Computed values

1T-TiS2 in P-3m1, Lu substituting for Ti, 1 in 9 by MS1 (remark: doubtful: it includes the strain energy of another functional's geometry) -> substitution energy E_sub 0.10 eV
Ir in I4/mmm, As substituting for Ir, 1 in 36 by PET-OMat-S (machine-learned potential) -> substitution energy E_sub 1.27 eV
silver orthoarsenate in R3c, P_{O} defect (1-fold site), 1/16 substitution by r2SCAN+rVV10 -> substitution energy E_sub 2.37 eV
G-phase MnAl12, Ag_{Mn} defect, 1/4 substitution by mBEEF (remark: doubtful: it includes the strain energy of another functional's geometry) -> substitution energy E_sub 1.46 eV
AgAlO2 in P63/mmc, Tl substituting for Al, 1 in 8 by r2SCAN -> substitution energy E_sub 8.49 eV
TaWGe in P31m, Nb_{Ta} defect, 1/9 substitution by MACE-MPA-0 (machine-learned potential) -> substitution energy E_sub -0.14 eV
Hf4Pt3Au in Pm, Hg_{Au} defect, 1/4 substitution by LDA (remark: doubtful: it includes the strain energy of another functional's geometry) -> substitution energy E_sub 1.00 eV
Y5AgZn2 in Fmmm, Lu_{Y} defect (15-fold site), 1/20 substitution by rev-vdW-DF2 (remark: doubtful: it includes the strain energy of another functional's geometry) -> substitution energy E_sub 0.12 eV
LaRuPdSi2 in I-4m2, Ba_{La} defect, 1/9 substitution by HSE06 -> substitution energy E_sub 1.91 eV
NaLaFeWO6 in P2_1, Ca_{La} defect, 1/4 substitution by PBEsol -> substitution energy E_sub 1.20 eV
MgTaPd6 in P4/mmm, Cu_{Mg} defect, 1/4 substitution by MACE-MPA-0 (machine-learned potential) -> substitution energy E_sub 1.64 eV
CsVN2 in Fd-3m, Nb_{V} defect, 1/8 substitution by PET-OMat-S (machine-learned potential) -> substitution energy E_sub 0.09 eV